Compound; Space group; Method; Mean atomic volume [Å³ per atom]
PtRhNiAl3; I4/mmm, #139; optB88-vdW; 13